r²SCAN gives an N dangling bond (backed by three Ga) near the interface of HfO2 on GaN(0001) (1.1 Å into the GaN from interface 2, the N face, (000-1), of GaN against HfO2, total charge +1, reaction: N-H + H on an anion → bare N + H2) (remark: one path at one site in one model; the end was held apart, and is no minimum; a doubtful saddle; no saddle lies above both ends; only H's modes are counted; not checked against measurements) a zero-point energy correction to the forward activation energy, with hydrogen of -0.237 eV, a zero-point energy correction to the forward activation energy, with deuterium of -0.168 eV, a change in reverse barrier height due to zero-point energy, H case of 0.000 eV, a zero-point contribution to the barrier of the back reaction with deuterium of 0.000 eV, a reaction ZPE change, products minus reactants, with ¹H of -0.237 eV and a ΔE_ZPE (reaction, D) of -0.168 eV. RPBE predicts that B diffusion along the Σ7 (321)[-111] symmetric tilt grain boundary in bcc W (remark: the same calculation in r2SCAN missed its lab check) has a ΔE_seg (reference: most stable solute site in bulk W, negative = segregation favored) of -3.22 eV. G0W0@ωB97X-D3(BJ)//ωB97X-D3(BJ) predicts that gaseous CrO2H(NMe2) (name: (dimethylamido)hydridodioxochromium) (remark: not checked against measurements) has an ionization energy of occupied level 13, counted from the highest, degenerate levels grouped of 16.6 eV, an ionization energy of occupied level 14, counted from the highest, degenerate levels grouped of 17.0 eV, an ionization energy of occupied level 15, counted from the highest, degenerate levels grouped of 21.2 eV, an ionization energy of occupied level 16, counted from the highest, degenerate levels grouped of 24.0 eV, an ionization energy of occupied level 17, counted from the highest, degenerate levels grouped of 27.8 eV and an ionization energy of occupied level 18, counted from the highest, degenerate levels grouped of 28.2 eV. PBEsol on HSE06 geometries gives Al on a lattice site complexed with N on a lattice site in diamond (C) (charge +1, spin 1/2, about Cs symmetry, nucleus: C with 4 C at 1.52 to 1.55 Å, 2.36 Å from the atom with the most spin, mean of 2 alike, the higher in isotropic coupling's size of 2 such) (remark: probably depends on the cell's size) an isotropic HFCC for ¹³C of 5.35 MHz, a dipolar part of the ¹³C hyperfine interaction, (A∥ − A_iso)/2 of 2.80 MHz and a spin density integrated over the atom's Voronoi cell of 0.019 electrons. r²SCAN gives Ge on the Zn site in ZnSe (zinc selenide) (charge +2, atom: Ge with 4 Se at 2.41 Å, part of the defect) a ground-state Bader charge of Ge of 0.99 e. HSE06 predicts that Al on Ga's site next to Mn on Ga's site in wurtzite GaN in P63mc (charge -1, spin 5/2, about C1 symmetry, nucleus: N with 3 Ga at 1.90 to 1.91 Å and 1 Mn at 2.08 Å, 2.08 Å from the atom with the most spin) has an isotropic part of the nitrogen-14 hyperfine tensor of 1.26 MHz, a ¹⁴N anisotropic hyperfine constant b (A∥ = a + 2b) of 0.32 MHz, a ¹⁴N nuclear quadrupole coupling constant of -1.53 MHz, an asymmetry parameter of the electric-field-gradient (EFG) tensor of 0.02, a spin density integrated over the atom's Voronoi cell of 0.064 electrons and a net s-electron spin within the atom's projector augmented-wave sphere of 0.002 electrons. r²SCAN+rVV10 predicts that a 6-atom Rh cluster on α-cristobalite SiO2(101) with 4.9 NH2 per nm² (lowest flat-lying form) (remark: may include a change of the surface itself; the surface is metastable, as it has a lower form; the flat form isn't level) has a r_min(Rh-Rh) within the cluster of 2.36 angstrom, a nearest-neighbor distance to a surface N atom of 1.98 angstrom, an overall charge state of the cluster from Bader charge analysis of -0.17 e, a Hirshfeld net spin population N↑ − N↓ of the cluster of 2.0 Bohr magnetons and a binding energy of the cluster to the surface, relative to the free cluster in the same frozen geometry (positive if bound) of 3.80 eV. r²SCAN+rVV10 predicts that cation-codoped polar orthorhombic Hf0.5Zr0.5O2 containing Ga (6.25% of cation sites) and P (6.25% of cation sites) (stress-free, one quasi-random Hf14Zr14Ga2P2O64 cell, uniform polarization reversal through the tetragonal structure) (remark: not checked against measurements; the tetragonal structure is distorted; the reversed state isn't stable) has an Eb to reach the tetragonal phase of 38.5 meV per formula unit.